r²SCAN+rVV10 gives the band of the torsion of OH bonded to Si (one mode per cell) at the reacting site after the step O-H* + Si(nPr)(OMe)3 → O-Si(nPr)(OMe)2* + MeOH on amorphous SiO2 with 4.1 OH per nm² (1.5 nm² cell) (remark: such values missed their lab check in r2SCAN+rVV10; one small patch, and a learned potential made the glass; the product may have lower forms; less sure, as it couples to atoms that were held) a harmonic vibrational frequency of 759 cm⁻¹ and a harmonic vibrational frequency upon H-to-D isotopic substitution of 548 cm⁻¹. rev-vdW-DF2 gives the band of the scissor of PH2 bonded to Si (one mode per cell) at the reacting site after the step PH3(g) → PH2* + H* (at the two atoms of one dimer (bare Si and bare Si)) on bare silicon (001) surface with a 2×1 reconstruction (2.4 nm² surface cell) (remark: the product may have lower forms) a harmonic vibrational frequency of 1044 cm⁻¹. HSE06 at r²SCAN's lattice predicts that C at the Si position (CSi) in beta-Si3N4 (charge 0, Cs symmetry, local vibrational mode: the 2nd highest of 3, in a phonon gap) (remark: its lab check passed, but had no case like this; may lie within the host's longitudinal optical band) has a harmonic frequency of 777 cm⁻¹.